First-principles data

Compound; Symmetry; Method; Fermi-level density of states g(E_F) in the presence of SOC [per eV per atom]; Cohesive energy with SOC [eV atom⁻¹]
Ir2LaB2N; I4/mmm; r2SCAN; 0.18; 6.68